Simulation summary

[r²SCAN] TaFe4Ir intermetallic [F-43m]: formation energy = -0.2 eV/atom
[r²SCAN] lanthanum nickel ruthenium phosphide (La3Ni2Ru2P4) [P-3m1]: formation energy = -1.2 eV/atom
[r²SCAN] CsPtIO6 [P312]: formation energy = -0.8 eV/atom
[r²SCAN] Ca2K2O7Si2 [P-31m]: formation energy = -3.0 eV/atom
[r²SCAN] BaPd2Zn3 intermetallic [Cmcm]: formation energy = -0.5 eV/atom
[r²SCAN] CSc2Si2Y2 [I4/mmm]: formation energy = -0.9 eV/atom
[r²SCAN] MgPtAsO6 [P-31c]: formation energy = -1.4 eV/atom
[r²SCAN] K2TlAsF6 [P1]: formation energy = -2.5 eV/atom
[r²SCAN] europium copper scandium sulfide (EuCuScS3) [Cmcm]: formation energy = -1.9 eV/atom
[r²SCAN] Aurivillius-phase Bi2FNbO5 [Pca21]: formation energy = -2.2 eV/atom
[r²SCAN] CuF8H2Rb [C2/m]: formation energy = -1.6 eV/atom
[r²SCAN] BaMg5 [P6/mmm]: formation energy = -0.1 eV/atom
[r²SCAN] Ba2ZnIn3Ga4 [P-4m2]: formation energy = -0.5 eV/atom
[r²SCAN] vanadium molybdenum boride (V2MoB6) [P6/mmm]: formation energy = -0.6 eV/atom
[r²SCAN] PrNiP [P63/mmc]: formation energy = -1.2 eV/atom
[r²SCAN] BaSrAu2 [Amm2]: formation energy = -0.8 eV/atom
[r2SCAN+U] zinc cobalt fluoride (ZnCoF6) [P-31c]: formation energy = -2.1 eV/atom
[r²SCAN] Ca4Au3Al [Pmm2]: formation energy = -0.7 eV/atom
[r²SCAN] barium magnesium nitride (BaMg2N2) [I4/mmm]: formation energy = -0.8 eV/atom
[r2SCAN+rVV10] ordered FrBr0.375Cl0.625 [R-3m]: formation energy = -2.1 eV/atom
[r2SCAN+U] Co2FeGeO6 [R3]: formation energy = -1.6 eV/atom
[r2SCAN+rVV10] cesium silver yttrium chloride (CsAg2YCl6) [R3]: formation energy = -1.8 eV/atom
[r2SCAN+U] BiFeO3 [C2/m]: formation energy = -1.5 eV/atom
[r2SCAN+U] RaCuFeCmO5 [P4mm]: formation energy = -2.3 eV/atom
[r²SCAN] V2Ir3Al intermetallic [P4/mmm]: formation energy = -0.7 eV/atom
[r2SCAN+U+rVV10] molybdenum pentachloride (MoCl5) [P-1]: formation energy = -0.9 eV/atom [experimental value: MoCl5 (C2/m): formation enthalpy -126 kcal/mol (298 K)]
[r2SCAN+rVV10] Pb(PF6)F [P-1]: formation energy = -2.8 eV/atom
[r²SCAN] lanthanum nickel gold antimonide (La2Ni3AuSb4) [P-4m2]: formation energy = -0.7 eV/atom
[r2SCAN+U] Sr2Cu5F14 [C2/c]: formation energy = -2.5 eV/atom
[r2SCAN+U] LiUF4 [C2/c]: formation energy = -3.7 eV/atom
[r2SCAN+rVV10] C18H16O2 [P21/c]: formation energy = -0.1 eV/atom
[r2SCAN+U] nickel chromium tin oxide (Ni2CrSnO6) [R3]: formation energy = -1.6 eV/atom